Calculated properties

SiO2(101) (α-cristobalite) with 4.9 single silanols/nm², post-modified with 3.7 HF/nm², recoil ejection of HF from the surface, kick along the outward normal to the group HF as a whole, which has no covalent bonds to the surface and whose F lies 0.45 Å below the highest atom, 1.63 nm² cell at 0 K, one trajectory after a recoil of 1.359 eV, the departing fragment being the kicked atoms with any ligands that hung on them, less any that have broken away / r²SCAN molecular dynamics (remark: may be off, as the trajectory didn't conserve energy well) / sum of the atomic-sphere magnetic moments of the departing fragment at 14.8 fs: 0.00 μ_B / sum of the atomic-sphere magnetic moments of the departing fragment at 28.3 fs: 0.00 μ_B / sum of the atomic-sphere magnetic moments of the departing fragment at 43.3 fs: 0.00 μ_B / sum of the atomic-sphere magnetic moments of the departing fragment at 59.8 fs: 0.00 μ_B / sum of the atomic-sphere magnetic moments of the departing fragment at 79.3 fs: 0.00 μ_B / sum of the atomic-sphere magnetic moments of the departing fragment at 101.8 fs: 0.00 μ_B